Simulation summary

* PbMn2Cl6 (P-31m), (11-20) surface, 12.9 Å film: r2SCAN+rVV10 net magnetic moment μ 1.1 Bohr magnetons per atom
* monoclinic magnesium molybdenum fluoride (MgMoF6) (C2/m, No. 12): r2SCAN+D3(BJ) net magnetic moment μ 0.2 Bohr magnetons per atom
* rhombohedral Ru-Co-Ni compound RuCoNi2(10-10) surface (R-3m, No. 166), 6.6 Å film: DFT-PBEsol net magnetic moment μ 0.7 Bohr magnetons per atom
* Ti2NiAl3, (10-10) film, about 9 Å thick (on the ordered crystal's own axes), with Si for the outermost Al: DFT-PBEsol net magnetic moment μ 0.2 Bohr magnetons per atom
* tetragonal Nb-Fe-Ni compound NbFeNi2(1 0 0) surface (I4/mmm, No. 139), 3.6 Å film: DFT-r2SCAN net magnetic moment μ 0.5 Bohr magnetons per atom
* MnSn4Te5 (I4): HSE12s (remark: not the ground state) net magnetic moment μ 0.5 Bohr magnetons per atom
* rhombohedral LaPu2B6C3 (R-3m, No. 166): PBEsol+SOC (remark: not the ground state) net magnetic moment μ 0.7 Bohr magnetons per atom
* monoclinic VPt3S4Se4 (Pm, No. 6), 2D form, 2 layers: DFT-r2SCAN net magnetic moment μ 0.1 Bohr magnetons per atom
* orthorhombic CoSeBr (Pmmn, No. 59), 2D form, 2 layers: HISS (remark: doubtful: the run may have ended in a false, metastable or unconverged electronic or spin state) net magnetic moment μ 0.0 Bohr magnetons per atom
* monoclinic Eu-In compound EuIn4(1 1 0) surface (C2/m, No. 12), 8.8 Å film: DFT-HSE06 net magnetic moment μ 1.4 Bohr magnetons per atom
* Ir2CoZn (P4mm), (110) surface, 5.7 Å film: DFT-PBEsol net magnetic moment μ 0.4 Bohr magnetons per atom
* hexagonal Ir-Co-Ni compound IrCo2Ni(11-20) surface (P-6m2, No. 187), 5.2 Å film: DFT-HSE06 net magnetic moment μ 1.5 Bohr magnetons per atom
* Co-Pd-Ni compound Co2Pd2Ni5, (100)-oriented film, about 10 Å thick (on the ordered crystal's own axes): DFT-r2SCAN net magnetic moment μ 0.9 Bohr magnetons per atom
* rhombohedral lithium chromium selenide (LiCrSe2) (R-3m, No. 166), (11-20) surface plane, 14.6 Å film: HISS net magnetic moment μ 0.8 Bohr magnetons per atom
* PuPt2Si2 (P4/nmm), (100) surface, 6.3 Å film: DFT-PBEsol (remark: not the ground state) net magnetic moment μ 1.1 Bohr magnetons per atom
* monoclinic Fe-Ir-Ni compound Fe2Ir5Ni2 (C2/m, No. 12): DFT (LDA) (remark: not the ground state) net magnetic moment μ 0.6 Bohr magnetons per atom
* Sc3RhCo2Ge3 (Amm2), (010) surface, 5.5 Å film: DFT-HSE06 net magnetic moment μ 0.4 Bohr magnetons per atom
* tetragonal Mn-Al compound MnAl(1 0 1) surface (I41/amd, No. 141), 6.6 Å film: PBEsol+SOC net magnetic moment μ 1.5 Bohr magnetons per atom
* orthorhombic chromium silicide (CrSi2) (Fddd, No. 70), (0 1 0) surface plane, 9.5 Å film: DFT-r2SCAN net magnetic moment μ 0.3 Bohr magnetons per atom
* rhombohedral Co-Al compound Co3Al4(11-20) surface (R3m, No. 160), 4.1 Å film: DFT-HSE06 net magnetic moment μ 0.8 Bohr magnetons per atom
* rhombohedral Co-Ag-Cu compound CoAgCu2(11-20) surface (R3m, No. 160), 6.5 Å film: DFT-PBEsol net magnetic moment μ 0.4 Bohr magnetons per atom
* CoNi2, (0001) film, about 12 Å thick ({111} on the underlying cubic axes), with Pt for the outermost Ni: DFT (LDA) net magnetic moment μ 0.9 Bohr magnetons per atom
* rhombohedral potassium iridium fluoride (KIrF6) (R-3m, No. 166), (11-20) surface plane, 3.8 Å film: DFT-r2SCAN net magnetic moment μ 0.2 Bohr magnetons per atom
* tetragonal Sc-Co-In compound Sc3CoIn2(1 1 0) surface (P4/mmm, No. 123), 4.5 Å film: DFT-r2SCAN net magnetic moment μ 0.0 Bohr magnetons per atom
* tetragonal barium manganese phosphide (BaMnP) (P4/nmm, No. 129), (1 0 0) surface plane, 7.5 Å film: DFT-r2SCAN net magnetic moment μ 0.7 Bohr magnetons per atom
* Ce-Al compound CeAl, (110)-oriented film, about 9 Å thick, with La for the outermost Ce: PBEsol+SOC net magnetic moment μ 0.2 Bohr magnetons per atom
* rhombohedral Co-Pt-Cu compound CoPt2Cu(11-20) surface (R3m, No. 160), 6.7 Å film: DFT-r2SCAN net magnetic moment μ 0.6 Bohr magnetons per atom
* tetragonal LaCr2Si2C (P4/mmm, No. 123): DFT-r2SCAN net magnetic moment μ 0.4 Bohr magnetons per atom
* tetragonal U2N2Te(1 0 1) surface (I4/mmm, No. 139), 3.7 Å film: PBEsol+SOC net magnetic moment μ 0.6 Bohr magnetons per atom
* rhombohedral sodium manganese chloride (NaMnCl3) (R-3, No. 148), (10-11) surface plane, 16.2 Å film: DFT-PBEsol net magnetic moment μ 1.0 Bohr magnetons per atom
* MnFe7 (Cmmm), (010) surface, 5.9 Å film: DFT-PBEsol (remark: doubtful) net magnetic moment μ 2.3 Bohr magnetons per atom
* trigonal tantalum chromium gallium carbide (TaCrGaC) (P-3m1, No. 164), (11-20) surface plane, 7.5 Å film: DFT-r2SCAN (remark: doubtful: differences from other cells or methods may come from unequal k-meshes, smearings or other settings) net magnetic moment μ 0.4 Bohr magnetons per atom